formula; space group; theory; Drude plasma frequency [eV]; rms band velocity at the Fermi level [×10⁵ m/s]; ρλ [×10⁻¹⁶ Ω m²]; smallest principal plasma frequency [eV]; maximum plasma frequency [eV]; ρλ product along the best axis [×10⁻¹⁶ Ω m²]
CaPtAl4; Cmcm; r2SCAN; 5.22; 8.24; 15.7; 3.54; 6.20; 11.4
orthorhombic Zr2CuN (zirconium copper nitride); Cmcm, No. 63; r2SCAN; 3.34; 4.39; 20.0; 2.65; 3.93; 15.4